We ran WC on Cs3AgBr4 in Pm-3m (remark: doubtful: it includes the strain energy of another functional's geometry) and found that its energy of mixing from AgBr and CsBr in the Fm-3m structure is 185.5 meV/atom.